Calculated properties

We ran SevenNet-0 (machine-learned potential) on ordered Ga0.5Al0.5N (R3m) (R3m ordering, 12% unlike pairs) and found that its volume per atom is 11 Å³/atom.
We ran DFT-PBEsol on TiO2 (titanium dioxide) (P3_221) (remark: doubtful) and found that its direction-averaged hole mass m_h (harmonic mean) is 1.682 m0. As measured, TiO2 (anatase, I41/amd) has a hole mass of 0.8 m_e.
We ran DFT-PBEsol on Ga5AlP6 (Pm) and found that its direction-averaged hole mass m_h (harmonic mean) is 0.227 m0.
We ran HSE06@PBE on LiBiTeO6 (Imma) and found that its calculated bandgap energy is 1.7 eV.
We ran optB88-vdW on Sn2CGe (Cm) and found that its ΔH_f is 0.6 eV/atom.
When YTi2Si2 (P-3m1) is calculated with DFT-PBEsol, the net magnetization is 0.3 μB per atom.
When PdZnPb8 (C222) ((010)-plane biaxial strain: +2.4%, cell clamped out of plane) is calculated with PET-OMAD-S (machine-learned potential), the energy relative to the unstrained structure is 7.880 meV per atom and the average in-plane stress (tensile positive) is 1.765 GPa.
We ran DFT (LDA) on Ga3Al3Sb3Bi2As (Cm) (at p = 6 GPa) and found that its calculated direct gap E_g,dir is 0.768 eV.